DFT results

Q: What does GGA-PBEsol give for MoNbCN in P3m1?
A: The average volume per atom is 10 Å^3/atom.

Task: estimate the r²SCAN result for ZrHf7Si8 in Pmmm.
Answer: lattice parameter a 3.866 angstrom, lattice parameter b 7.551 angstrom, lattice constant c 9.655 angstrom, D_calc 9.223 g cm⁻³ and mean NN distance 2.700 angstrom

Task: estimate the HSE06@PBE result for GaAl2As3 in P3m1 (+1.5% (0001) biaxial strain, out-of-plane dimension fixed).
Answer: computed smallest valence-to-conduction band gap at the same k-point 1.568 eV

Task: estimate the GGA-PBEsol result for Ba3SrSi8 in R32 (+1.6% (11-20) biaxial strain, out-of-plane dimension fixed).
Answer: strain energy 5.269 meV per atom and mean biaxial stress (tension positive) 2.156 GPa

Task: estimate the GFN1-xTB (tight binding) result for B2NP in P3m1 (remark: without LO-TO splitting).
Answer: highest Γ-point phonon frequency 938 cm-1

Task: estimate the GGA-PBE result for Pb2CGe in P-4m2.
Answer: near-Fermi-level density of states (DOS, window half-width ≈ 0.2 eV) 0.325 states/eV per atom and average vF 4.381 10⁵ m/s

Task: estimate the LDA result for RuPtPdNi in Pmmm.
Answer: average volume per atom 13 Å^3/atom

Q: What does GGA-PBEsol give for Mn2PCl in P3m1 (spins ferromagnetic) (remark: doubtful)?
A: The enthalpy of formation is -0.1 eV/atom.